formula; space group; case; functional; remark; result
monoclinic hafnium(IV) oxide; -; Ta-C pair (Ta_Hf–C_O), charge 0, spin 1/2, on the O site with 4 Hf at a mean 2.20 Å, about C1 symmetry, nucleus: Ta with 6 O at 1.96 to 2.26 Å and 1 C at 2.03 Å, part of the defect, 2.03 Å from the atom with the most spin; r²SCAN on HSE06 geometries; this charge is never the stable one; atomic spin population (Voronoi partitioning) -0.008 electrons
SiO2(101) (α-cristobalite, single SiOH: 4.9 nm⁻²); -; "O atom (in C4H10GaO3; bonded to C and O) of the adsorbed product of the step O-GaEt2* + O3 → O-GaEt(CH2CH2-OOOH)* (earlier: GaEt3 binds at O-H and loses Et as C2H6), adsorbed at a surface density of 0.61 × 10¹⁴ per cm²"; r²SCAN ΔSCF on r²SCAN+rVV10 geometries; "its lab check passed, but had no case like this; the product may have lower forms; less sure, as electrons probably drifted into a level that the hole pulls down"; "O 1s binding energy (referenced to the vacuum level of the adsorbate-free surface, calibrated to one measured line) 538.78 eV; O 1s core-level shift with respect to the substrate line 0.81 eV; final-state term of ΔEB(O 1s) relative to the substrate peak -0.51 eV"
alpha-aluminum(III) oxide; R-3c; C substitutional on Al, μ_tot(q = -1) = 0 μB, μ_tot(q = -2) = 1 μB, q = -1 in a metastable atomic configuration; DFT-r2SCAN; "it has rearranged away from the named sites; one charge is never the lowest (negative U); such values missed their lab check"; "reorganization energy in charge state -1, from the optimized geometry of charge state -2 2.18 eV; reorganization energy in charge state -2, from the optimized geometry of charge state -1 2.27 eV"
hydroxylated (-111) face of monoclinic-phase ZrO2 bearing 4.5 bridging OH groups per square nanometer; -; "surface Zr atom (bonded to 6 O, and to N of the adsorbate; 1.5 Å below the adsorbate-free surface's top heavy atom) beside intact adsorbed trisilylamine, adsorbed at a surface density of 0.75 × 10¹⁴ per cm²"; r²SCAN ΔSCF on r²SCAN+rVV10 geometries; "its lab check passed, but had no case like this; less sure for a transition metal in a compound"; "Zr 3d5/2 core-level shift with respect to the substrate line -0.01 eV; initial-state part of BE(Zr 3d5/2) − BE(substrate Zr 3d5/2) -0.06 eV; final-state term of ΔEB(Zr 3d5/2) relative to the substrate peak 0.05 eV"
bixbyite yttrium sesquioxide; -; N-Ca pair (N_O–Ca_Y), charge +3, C1 symmetry, local vibrational mode: the 3rd highest of 3, mostly of atoms other than the defect's N; DFT-r2SCAN; -; "modal KE fraction (O neighbour, 1.39 Å from defect N) 0.49; modal KE fraction (O neighbour, 1.36 Å from defect N) 0.41; KE(defect N)/KE(mode) 0.06"
adsorbate-free rutile SnO2(110); -; "etch step *SnBr + HBr(g) → *SnBr-Br + H (on 1 O) (HBr splitting its H-Br bond; once the site has reacted with 1 HBr), simulation box with 1.29 nm² in-plane area"; rev-vdW-DF2//r²SCAN+rVV10; "not checked against measurements; other bonds change too; sensitive to the slab's thickness; the product isn't quite the equation's"; E_rxn (product minus isolated reactants) -0.43 eV